We ran RPBE on the TiMoB2 (111) surface (Amm2) (slab: large) and found that its RPBE adsorption energy of C is 0.71 eV, its RPBE adsorption energy of O is -1.54 eV and its carbon adsorption energy minus oxygen adsorption energy calculated with the RPBE functional is 2.25 eV.
We ran r²SCAN+rVV10 on NbRu2Pt (P4/mmm) and found that its average volume per atom is 14.6 Å³ per atom.
When Fe2CoGa4 (C2/m) is calculated with r2SCAN, the net magnetic moment μ is 0.00 μ_B/atom.
We ran r2SCAN on WMoSi4 (P4/mmm) and found that its D_calc is 8.11 g/cm³, its energy relative to competing phases is 0 meV atom⁻¹, its atomisation energy per atom is 5.77 eV/atom and its total DOS at the Fermi energy is 0.07 per eV per atom.
We ran r2SCAN on CaGa2As2 (R-3m) and found that its incompressibility is 62 GPa.
When BiCuS2 (Pnma) is measured, the density is 6.38 g/cm³ (emplectite, 298 K). We ran r²SCAN+rVV10 on emplectite BiCuS2 and found that its D_calc is 6.48 g/cm³, its energy relative to competing phases is -3 meV atom⁻¹ and its atomisation energy per atom is 3.58 eV/atom.
When Pt3Bi4S2 (P31m) is calculated with r²SCAN+rVV10, the D_calc is 11.56 g/cm³, the energy relative to competing phases is 125 meV atom⁻¹, the atomisation energy per atom is 4.10 eV/atom and the total DOS at the Fermi energy is 0.32 per eV per atom.
When a neutral vacant O site (VO) in Sr2ScRuO6 (C2/m) (O-rich) is calculated with r2SCAN, the ΔEf is 3.92 eV.
When orthorhombic Ba2SiO4 (Pnma) is calculated with r²SCAN, with faces that a learned potential relaxed and DFT didn't, the energy of formation of a 5 nm nanocrystal based on surface slabs optimised with an ML potential instead of DFT is -3.149 eV/atom.
We ran r2SCAN on the LaAs5 (110) surface (P21/m) and found that its E_surf is 0.38 J/m^2.
We ran r2SCAN on Mg14GaAl (P-6m2) and found that its heat of formation is -0.01 eV/atom.
We ran r2SCAN on the YCu2P2 (10-13) surface (P-3m1) and found that its E_vac − EF is 4.85 eV.
We ran r2SCAN on LaScSi (I4/mmm) and found that its rigidity modulus is 43 GPa and its E-modulus is 106 GPa.
We ran HSE06 on La4ZrN4 (R-3m) and found that its theoretical VBM–CBM gap is 0.00 eV.
We ran r²SCAN+rVV10 on Ba4Zr3TiO12 (P4/mmm) and found that its theoretical VBM–CBM gap is 2.25 eV.
We ran r2SCAN on Mg3Ag4In (R-3m) and found that its incompressibility is 75 GPa.